According to r2SCAN+rVV10, a neutral In atom on Ga's site in clean GaN(0001)-2×2 with Ga adatoms, strained by +3.0% in its plane (surface cell area 1.11 nm²) (remark: this method missed its lab check) has a segregation energy from the fifth atomic layer to an adatom's place (negative if favourable) of -0.92 eV, a segregation energy from the fifth atomic layer to the top atomic layer (a site that bears an adatom) (negative if favourable) of -0.70 eV, a segregation energy from the fifth atomic layer to the top atomic layer (a threefold site) (negative if favourable) of -0.42 eV and an energy of segregation to atomic layer 3 from atomic layer 5 (negative values favor segregation) of 0.03 eV.